DFT results

Ge₄Se₃S [P-1, triclinic], Sc substituting for Ge (Sc_Ge), an ordered alloy, on the 2i site with 1 S + 2 Se neighbours at a mean 2.53 Å by DD-RSH-CAM => nearest-neighbour Sc–S distance, charge state +1 2.51 Å, Sc off-site displacement, q = +1 0.32 Å, nearest-neighbour Sc–S distance, charge state 0 2.51 Å, Sc off-site displacement, q = 0 0.34 Å